When the reaction O-InCl2* + Sb(SiMe3)3 → O-InCl(Sb(SiMe3)2)* + SiMe3Cl (ligand swap with a co-reactant; following O-H* + InCl3 → O-InCl2* + HCl; the grafted In is bonded to one O and one OH of the surface) on α-cristobalite SiO₂(101) with 4.9 single Si-OH groups per nm² (periodic surface cell, 1.63 nm²) is calculated with rev-vdW-DF2//r2SCAN+rVV10 (remark: not checked against measurements), the adsorption energy before reaction, E(adsorbed) − E(separated) is -1.47 eV, the reaction energy from separated reactants to separated products is -1.28 eV, the E_rxn with the gaseous product still adsorbed, relative to the separated reactants is -1.87 eV and the desorption energy of the volatile product is 0.59 eV.